Computed values

monoclinic AlBr12In3 [C2, No. 5]
functional: PET-OMat-S+D3(BJ) (machine-learned potential)
VRH shear modulus G: 7.84 GPa
VRH Young's modulus: 19.96 GPa
Γ-point frequency of the computational cell's topmost phonon branch: 295.1 1/cm
ΔH_mix relative to InBr3 (C2/m) and AlBr3 (C2/m): 4.022 meV per atom
Poisson's ratio from the Hill-averaged bulk and shear moduli: 0.273

tetragonal GeRu2SiZr [I4mm, No. 107]
functional: MACE-MPA-0 (machine-learned potential)
VRH shear modulus G: 47.97 GPa
VRH Young's modulus: 130.5 GPa
Γ-point frequency of the computational cell's topmost phonon branch: 376.5 1/cm
ΔH_mix relative to ZrRu2Si2 (I4/mmm) and ZrRu2Ge2 (I4/mmm): 4.438 meV per atom
Poisson's ratio from the Hill-averaged bulk and shear moduli: 0.360
longitudinal wave velocity of the polycrystalline aggregate: 5.256 km/s

cubic OsRu3Si2Ti2 [Pn-3m, No. 224]
functional: PET-OMAD-S (machine-learned potential)
VRH shear modulus G: 136.4 GPa
VRH Young's modulus: 345.8 GPa
Γ-point frequency of the computational cell's topmost phonon branch: 456.4 1/cm
ΔH_mix relative to TiRu2Si (Fm-3m) and TiOs2Si (Fm-3m): 0.032 meV per atom
Poisson's ratio from the Hill-averaged bulk and shear moduli: 0.268
longitudinal wave velocity of the polycrystalline aggregate: 6.497 km/s

monoclinic Pt6SiY2 [C2/m, No. 12]
functional: PET-MAD-S 1.6 (machine-learned potential)
VRH shear modulus G: 52.36 GPa
VRH Young's modulus: 141.4 GPa
Poisson's ratio from the Hill-averaged bulk and shear moduli: 0.350
longitudinal wave velocity of the polycrystalline aggregate: 3.979 km/s
polycrystalline transverse sound velocity: 1.912 km/s
Debye characteristic temperature from elastic data: 245.4 K

monoclinic Cd3Se5Zn2 [Cm, No. 8]
functional: DFT (r2SCAN)
VRH shear modulus G: 19.75 GPa
VRH Young's modulus: 53.05 GPa
Poisson's ratio from the Hill-averaged bulk and shear moduli: 0.343
longitudinal wave velocity of the polycrystalline aggregate: 3.887 km/s
polycrystalline transverse sound velocity: 1.901 km/s
Debye characteristic temperature from elastic data: 214.0 K

monoclinic BGaInP3 [Cm, No. 8]
functional: PET-OMAD-S+D3(BJ) (machine-learned potential)
VRH shear modulus G: 50.92 GPa
VRH Young's modulus: 130.1 GPa
Poisson's ratio from the Hill-averaged bulk and shear moduli: 0.278
HV (empirical estimate): 7.689 GPa
longitudinal wave velocity of the polycrystalline aggregate: 6.067 km/s
polycrystalline transverse sound velocity: 3.365 km/s

Rh2Pd [I4/mmm]
functional: PET-MAD-S 1.6 (machine-learned potential)
VRH shear modulus G: 108.5 GPa
VRH Young's modulus: 280.2 GPa
elastic stiffness coefficient c11: 382.5 GPa
elastic stiffness coefficient c12: 116.4 GPa
elastic stiffness coefficient c13: 175.5 GPa
elastic stiffness coefficient c33: 319.2 GPa

hexagonal GeSi2Ta3Ti3 [P-62m, No. 189]
functional: PET-MAD-S 1.6 (machine-learned potential)
VRH shear modulus G: 88.67 GPa
VRH Young's modulus: 224.8 GPa
elastic stiffness coefficient c11: 274.1 GPa
elastic stiffness coefficient c12: 88.88 GPa
elastic stiffness coefficient c13: 121.2 GPa
elastic stiffness coefficient c33: 241.8 GPa

orthorhombic BaLa2Ru6Sb6 [Fmmm, No. 69]
functional: PET-OMAD-S (machine-learned potential)
VRH shear modulus G: 40.97 GPa
VRH Young's modulus: 108.3 GPa
Γ-point frequency of the computational cell's topmost phonon branch: 250.2 1/cm
ΔH_mix relative to BaRu2Sb2 (I4/mmm) and LaRu2Sb2 (I4/mmm): 11.43 meV per atom
Poisson's ratio from the Hill-averaged bulk and shear moduli: 0.322
longitudinal wave velocity of the polycrystalline aggregate: 4.204 km/s

monoclinic Na2ScSe4Y [P2/m, No. 10]
functional: PET-OMAD-S (machine-learned potential)
VRH shear modulus G: 26.72 GPa
VRH Young's modulus: 66.22 GPa
Poisson's ratio from the Hill-averaged bulk and shear moduli: 0.239

triclinic HfMo2O10Zr [P-1, No. 2]
functional: CHGNet 0.3.0+D3(BJ) (machine-learned potential)
VRH shear modulus G: 22.52 GPa
VRH Young's modulus: 56.91 GPa
Γ-point frequency of the computational cell's topmost phonon branch: 909.8 1/cm
Poisson's ratio from the Hill-averaged bulk and shear moduli: 0.264
longitudinal wave velocity of the polycrystalline aggregate: 3.918 km/s
polycrystalline transverse sound velocity: 2.219 km/s

monoclinic Ba2S3Y [C2/m, No. 12]
functional: SevenNet-l3i5 (machine-learned potential)
VRH shear modulus G: 25.89 GPa
VRH Young's modulus: 66.06 GPa
Poisson's ratio from the Hill-averaged bulk and shear moduli: 0.276
longitudinal wave velocity of the polycrystalline aggregate: 4.334 km/s
polycrystalline transverse sound velocity: 2.412 km/s
Debye characteristic temperature from elastic data: 261.5 K